First-principles data

HSEsol predicts that Bi2Mo3O12 (P21/c) has a computed energy band gap of 3.71 eV. Experimentally, Bi2Mo3O12 (P21/c) has a band gap of 2.88 eV.
vdW-DF2 predicts that Li3NiCoMnO6 (C2) has a local spin moment on Ni of 1.47 μ_B and a local spin moment on Mn of 2.44 μ_B.